Calculated properties

corundum-type gallia, nitrogen substituting for oxygen, charge +5, N relaxed off the site, like an interstitial beside a vacancy, no free-carrier scattering, 1e20 defects/cm³ / PBEsol (partly with r²SCAN force constants) + T-matrix and Boltzmann transport (remark: the same calculation in r2SCAN missed its lab check on dopants that give free carriers) / average phonon-defect scattering rate at 1.5 THz due to the mass difference only: 0.00020 ns⁻¹ / average phonon-defect scattering rate at 2 THz due to the mass difference only: 0.00059 ns⁻¹ / average phonon-defect scattering rate at 3 THz due to the mass difference only: 0.0026 ns⁻¹ / average phonon-defect scattering rate at 4 THz due to the mass difference only: 0.0051 ns⁻¹ / average phonon-defect scattering rate at 6 THz due to the mass difference only: 0.0042 ns⁻¹ / average phonon-defect scattering rate at 8 THz due to the mass difference only: 0.27 ns⁻¹